crystal, symmetry, system, functional, result
CrPd2Se4, "P4_122, no. 91", -, r²SCAN, density of states at the Fermi energy 0.38 per eV per atom
RuSc3Si3, "Pnma, no. 62", recoil-free γ-ray resonance absorption by ruthenium-99, r²SCAN, Ru isomer shift δ (vs. Ru metal) -0.24 mm/s; Ru quadrupole interaction eQV_zz -0.14 mm/s; main component Vzz of the EFG tensor at Ru -1.78 ×10²¹ V/m²; Ru quadrupolar asymmetry parameter ηQ 0.37